Computed values

In3GaAl3As7 (space group R3m) was studied in HSE, where its calculated smallest direct gap equals 0.987 eV.